{"formula": "indium monoselenide (InSe)", "sg": "Pnnm", "case": "lead dopant on an indium site, 1 in 16", "xc": "PBE", "remark": "doubtful: it includes the strain energy of another functional's geometry", "ΔE_sub [eV]": 0.46}
{"formula": "1T''-niobium ditelluride", "case": "tantalum dopant on a niobium site (site 1 of 2), 1 in 9", "xc": "optB88-vdW", "remark": "doubtful: it includes the strain energy of another functional's geometry", "ΔE_sub [eV]": 0.33}
{"formula": "Ga3AlN4", "sg": "P3m1", "case": "S substituting for N (site 3 of 4), 1 in 16", "xc": "SevenNet-l3i5 (machine-learned potential)", "ΔE_sub [eV]": 2.04}
{"formula": "YSc2InN4", "sg": "I4/mmm", "case": "oxygen dopant on a nitrogen site (next to 1 In, 4 Sc and 1 Y), 1 in 16", "xc": "SevenNet-0 (machine-learned potential)", "ΔE_sub [eV]": -2.55}
{"formula": "rocksalt cadmium sulfide", "case": "zinc dopant on a cadmium site, 1 in 16", "xc": "r2SCAN", "ΔE_sub [eV]": 0.26}
{"formula": "hcp Li", "sg": "P63/mmc", "case": "Mg substituting for Li, 1 in 48", "xc": "BLYP", "ΔE_sub [eV]": -0.21}
{"formula": "NaPd3", "sg": "I4/mmm", "case": "gold dopant on a palladium site (site 1 of 2), 1 in 24", "xc": "PBEsol", "ΔE_sub [eV]": -0.46}
{"formula": "β-Ga2O3", "sg": "C2/m", "case": "F substituting for O (site 3 of 3), 1 in 18", "xc": "PBE+D3", "remark": "doubtful: it includes the strain energy of another functional's geometry", "ΔE_sub [eV]": 0.32}
{"formula": "ordered Sn0.2Si0.3Ge0.5", "sg": "Cm", "case": "arsenic dopant on a germanium site (site 2 of 5), 1 in 15", "xc": "LDA", "remark": "doubtful: it includes the strain energy of another functional's geometry", "ΔE_sub [eV]": 0.45}
{"formula": "δ-titanium nitride", "case": "sulfur dopant on a nitrogen site, 1 in 16", "xc": "PBEsol", "remark": "doubtful", "ΔE_sub [eV]": 3.00}
{"formula": "LaRuSi", "sg": "P4/nmm", "case": "copper dopant on a ruthenium site, 1 in 8", "xc": "PBEsol", "ΔE_sub [eV]": 0.97}
{"formula": "hexagonal La2O3", "sg": "P-3m1", "case": "F substituting for O (6-fold site), under +1% of biaxial strain in the (0001) plane, 1 in 18", "xc": "SevenNet-l3i5 (machine-learned potential)", "ΔE_sub [eV]": -0.43}